Computed values

Cl-covered Mo(111) surface (atomic Cl adlayer), simulation cell of 1.2 nm² in the surface plane
functional: optB88-vdW//rev-vdW-DF2
adlayer formation energy per adsorbate at 0.8/nm², with gas-phase Cl$_2$ as the reference state: -3.02 eV
adlayer formation energy per adsorbate at 3.3/nm², with gas-phase Cl$_2$ as the reference state: -3.11 eV
adlayer formation energy per adsorbate at 5.8/nm², with gas-phase Cl$_2$ as the reference state: -3.13 eV
adlayer formation energy per adsorbate at 6.7/nm², with gas-phase Cl$_2$ as the reference state: -3.07 eV
adlayer formation energy per adsorbate at 7.5/nm², with gas-phase Cl$_2$ as the reference state: -2.96 eV
adlayer formation energy per adsorbate at 9.2/nm², with gas-phase Cl$_2$ as the reference state: -2.68 eV

Me-amd/Ru(10$\bar{1}$1) adlayer system, 0.93 nm² cell, Me-amd: N,N'-dimethylacetamidinate
functional: rev-vdW-DF2
remark: not checked against measurements; a forced packing, past saturation
adlayer formation energy per adsorbate at 4.3 nm⁻², from CH$_4$(g), NH$_3$(g) and H$_2$(g): 3.53 eV

Cp adsorbates on CoSi$_2$(111) with Si termination, simulation cell of 1.49 nm² in the surface plane
functional: rev-vdW-DF2
remark: not checked against measurements
mean energy of formation per adsorbate from CH$_4$(g) and H$_2$(g) at 5.4 per nm²: 6.08 eV

N(CH$_3$)$_2$(ads) on δ-Ni$_2$Si(100), Ni termination, axes chosen so that b < a < c, simulation cell of 1.05 nm² in the surface plane
functional: r²SCAN+rVV10//rev-vdW-DF2
remark: not checked against measurements; may be too high, as it was run without spin
adlayer formation energy per adsorbate at 1.0 nm⁻², from CH$_4$(g), NH$_3$(g) and H$_2$(g): 1.09 eV
adlayer formation energy per adsorbate at 1.9 nm⁻², from CH$_4$(g), NH$_3$(g) and H$_2$(g): 1.10 eV
adlayer formation energy per adsorbate at 2.9 nm⁻², from CH$_4$(g), NH$_3$(g) and H$_2$(g): 1.24 eV
adlayer formation energy per adsorbate at 3.8 nm⁻², from CH$_4$(g), NH$_3$(g) and H$_2$(g): 1.36 eV
adlayer formation energy per adsorbate at 4.8 nm⁻², from CH$_4$(g), NH$_3$(g) and H$_2$(g): 1.54 eV

an adlayer of acac on Al-terminated θ-CuAl2(001), 1.46 nm² cell, acac: acetylacetonate
functional: rev-vdW-DF2
remark: not checked against measurements; the surface itself rearranges; lies above a mixture of thinner and denser layers in rev-vdW-DF2
adlayer formation energy per adsorbate at 2.1 nm⁻², from CH$_4$(g), H$_2$O(g) and H$_2$(g): 2.51 eV

Si-terminated tetragonal WSi$_2$(112) with an adlayer of F atoms, simulation cell of 1.24 nm² in the surface plane
functional: RPBE//rev-vdW-DF2
remark: not checked against measurements; the surface itself rearranges
adlayer formation energy per adsorbate at 7.2/nm², with gas-phase F$_2$ as the reference state: -3.87 eV
adlayer formation energy per adsorbate at 9.6/nm², with gas-phase F$_2$ as the reference state: -3.72 eV
adlayer formation energy per adsorbate at 12.1/nm², with gas-phase F$_2$ as the reference state: -3.61 eV
adlayer formation energy per adsorbate at 14.5/nm², with gas-phase F$_2$ as the reference state: -3.51 eV
adlayer formation energy per adsorbate at 16.9/nm², with gas-phase F$_2$ as the reference state: -3.45 eV

adlayer of CHC on the Si termination of NbSi$_2$(10$\bar{1}$2), simulation cell of 1.53 nm² in the surface plane
functional: RPBE//rev-vdW-DF2
remark: not checked against measurements; the surface itself rearranges
mean energy of formation per adsorbate from CH$_4$(g) and H$_2$(g) at 6.5 per nm²: 3.61 eV
mean energy of formation per adsorbate from CH$_4$(g) and H$_2$(g) at 7.8 per nm²: 3.73 eV
mean energy of formation per adsorbate from CH$_4$(g) and H$_2$(g) at 9.1 per nm²: 3.79 eV

EtCp adlayer on Al/Co-terminated CoAl(110), simulation cell of 0.91 nm² in the surface plane
functional: optB88-vdW//rev-vdW-DF2
remark: not checked against measurements
mean energy of formation per adsorbate from CH$_4$(g) and H$_2$(g) at 1.1 per nm²: 5.67 eV
mean energy of formation per adsorbate from CH$_4$(g) and H$_2$(g) at 2.2 per nm²: 5.67 eV
mean energy of formation per adsorbate from CH$_4$(g) and H$_2$(g) at 4.4 per nm²: 6.16 eV

adlayer of SiF on the Si termination of C54-structured TiSi$_2$(111), simulation cell of 1.36 nm² in the surface plane
functional: optB88-vdW//rev-vdW-DF2
remark: not checked against measurements; lies above a mixture of thinner and denser layers in rev-vdW-DF2
adlayer formation energy per adsorbate at 7.3 nm⁻², from HF(g), SiH$_4$(g) and H$_2$(g): -1.39 eV

an adlayer of atomic F on Ni/Si-terminated NiSi(111), 1.16 nm² cell
functional: r²SCAN+rVV10//rev-vdW-DF2
remark: not checked against measurements; the surface itself rearranges; at best metastable in rev-vdW-DF2; may be far too high, as forms that rebuild the surface were set aside
adlayer formation energy per adsorbate at 14.7/nm², with gas-phase F$_2$ as the reference state: -3.87 eV

an adlayer of SiF on Co/Si-terminated CoSi(100), 1.17 nm² cell
functional: RPBE//rev-vdW-DF2
remark: not checked against measurements
adlayer formation energy per adsorbate at 11.9 nm⁻², from HF(g), SiH$_4$(g) and H$_2$(g): -1.04 eV
adlayer formation energy per adsorbate at 12.8 nm⁻², from HF(g), SiH$_4$(g) and H$_2$(g): -0.92 eV
adlayer formation energy per adsorbate at 15.4 nm⁻², from HF(g), SiH$_4$(g) and H$_2$(g): -0.63 eV

adlayer of RhCp on Rh(111), simulation cell of 1.57 nm² in the surface plane
functional: optB88-vdW//rev-vdW-DF2
remark: not checked against measurements; lies above a mixture of thinner and denser layers in rev-vdW-DF2
E$_f$ per adsorbate at 1.3 nm⁻² (average, referenced to Rh(s), CH$_4$(g) and H$_2$(g)): 5.03 eV
E$_f$ per adsorbate at 5.1 nm⁻² (average, referenced to Rh(s), CH$_4$(g) and H$_2$(g)): 5.67 eV

adlayer of IrCp on Ir(111), simulation cell of 1.61 nm² in the surface plane
functional: optB88-vdW//rev-vdW-DF2
remark: not checked against measurements; at best metastable in rev-vdW-DF2; a forced packing, past saturation; lies above a mixture of thinner and denser layers in rev-vdW-DF2
E$_f$ per adsorbate at 5.0 nm⁻² (average, referenced to Ir(s), CH$_4$(g) and H$_2$(g)): 5.82 eV

adsorbed layer of Ta atoms on Si-terminated TaSi$_2$(10$\bar{1}$2), simulation cell of 1.53 nm² in the surface plane
functional: r²SCAN+rVV10//rev-vdW-DF2
remark: not checked against measurements; the surface itself rearranges; lies above a mixture of thinner and denser layers in rev-vdW-DF2
E$_f$ per adsorbate at 3.9 nm⁻² (average, referenced to bulk Ta): 0.54 eV

(112) facet of tetragonal MoSi$_2$, Si-terminated, with adsorbed SiH, simulation cell of 1.24 nm² in the surface plane
functional: optB88-vdW//rev-vdW-DF2
remark: not checked against measurements; lies above a mixture of thinner and denser layers in rev-vdW-DF2
mean energy of formation per adsorbate from SiH$_4$(g) and H$_2$(g) at 2.4 per nm²: -0.06 eV

SiH$_3$ overlayer on the Si-terminated (011) face of IrSi (b < a < c axis setting), simulation cell of 1.57 nm² in the surface plane
functional: r²SCAN+rVV10//rev-vdW-DF2
remark: not checked against measurements
mean energy of formation per adsorbate from SiH$_4$(g) and H$_2$(g) at 2.5 per nm²: -1.61 eV
mean energy of formation per adsorbate from SiH$_4$(g) and H$_2$(g) at 3.8 per nm²: -1.51 eV
mean energy of formation per adsorbate from SiH$_4$(g) and H$_2$(g) at 5.1 per nm²: -1.45 eV
mean energy of formation per adsorbate from SiH$_4$(g) and H$_2$(g) at 7.6 per nm²: -1.01 eV
mean energy of formation per adsorbate from SiH$_4$(g) and H$_2$(g) at 8.9 per nm²: -0.82 eV
mean energy of formation per adsorbate from SiH$_4$(g) and H$_2$(g) at 10.2 per nm²: -0.67 eV

an adlayer of atomic O on Al-terminated Al3Ta(110), 1.4 nm² cell
functional: RPBE//rev-vdW-DF2
remark: not checked against measurements; the surface itself rearranges; lies above a mixture of thinner and denser layers in rev-vdW-DF2
adlayer formation energy per adsorbate at 12.9/nm², with gas-phase O$_2$ as the reference state: -3.56 eV

adsorbed OH on the Al/Ir-terminated (110) surface of IrAl, simulation cell of 1.02 nm² in the surface plane
functional: RPBE//rev-vdW-DF2
remark: not checked against measurements; lies above a mixture of thinner and denser layers in rev-vdW-DF2
mean energy of formation per adsorbate from H$_2$O(g) and H$_2$(g) at 5.9 per nm²: -0.13 eV
mean energy of formation per adsorbate from H$_2$O(g) and H$_2$(g) at 7.8 per nm²: -0.16 eV